diamond cubic Si (Fd-3m), interstitial Ir, charge 0, spin 1/2, about Cs symmetry, nucleus: Si with 1 Ir at 2.33 Å and 4 Si at 2.33 to 2.60 Å, with the most spin by DD-PBE0 on HSE06 geometries (remark: the isotropic part lacks core polarization) -> isotropic hyperfine constant a(²⁹Si) -18.0 MHz, axial component b of the ²⁹Si hyperfine tensor (A∥ = a + 2b) -21.2 MHz
4H-SiC (P63mc), F on C's site next to a vacancy of C, 4H polytype, charge 0, spin 1/2, on the quasi-cubic site of C and the quasi-cubic site of C, about C1 symmetry, nucleus: Si with 3 C at 1.83 to 1.86 Å, with the most spin by HSE06 hybrid DFT (remark: the isotropic part lacks core polarization) -> isotropic hyperfine constant a(²⁹Si) -312 MHz, axial component b of the ²⁹Si hyperfine tensor (A∥ = a + 2b) -61.1 MHz
beta-Si3N4 (P63/m, no. 176), P_Si-C_Si, charge 0, spin 1/2, about C1 symmetry, nucleus: Si with 4 N at 1.72 to 1.74 Å, 2.52 Å from the atom with the most spin by DD-PBE0 on HSE06 geometries (remark: the isotropic part lacks core polarization) -> isotropic hyperfine constant a(²⁹Si) -70.9 MHz, axial component b of the ²⁹Si hyperfine tensor (A∥ = a + 2b) -3.85 MHz